amorphous SiO2 with 4.1 OH per 100 Å² of surface, MoO2Cl2 adsorbed on a full inhibitor layer of ethanol (bound by EtOH + OH* → C2H5O* + H2O; 3.4 per nm²), 1.45 nm² cell by ωB97M-V//r²SCAN+rVV10 (remark: not checked against measurements; one patch of a glass that a learned potential made; the slab has a lower form) -> molecular E_ads, negative for exothermic adsorption -0.62 eV
bare platinum(111), tricarbonyl(trimethylenemethane)ruthenium adsorbed on a full inhibitor layer of (dimethylamino)trimethylsilane (bound by SiMe3(NMe2) → SiC5H14N* + ½ H2; 1.8 per nm²), 1.67 nm² cell by r²SCAN+rVV10 (remark: not checked against measurements; it binds more strongly between the inhibitors) -> molecular E_ads, negative for exothermic adsorption -0.54 eV
bare molybdenum(110), MoO2Cl2 adsorbed on a full inhibitor layer of thiophene (bound by thiophene → C4H4S*; 2.6 per nm²), less one molecule per cell,, 1.54 nm² cell by rev-vdW-DF2//r²SCAN+rVV10 (remark: not checked against measurements) -> molecular E_ads, negative for exothermic adsorption -4.91 eV
hydroxylated monoclinic ZrO2(-111), with 4.5 bridging OH per nm², H2 adsorbed on a full inhibitor layer of acetic acid (bound by AcOH + OH* → C2H3O2* + H2O; 4.5 per nm²), 1.33 nm² cell by r²SCAN+rVV10 (remark: this method missed its lab check on layers' densities and losses) -> molecular E_ads, negative for exothermic adsorption -0.22 eV